[r2SCAN meta-GGA] Al1 B1 N2 [No. 160], pressure: 1.5 GPa: volume change = -0.563 %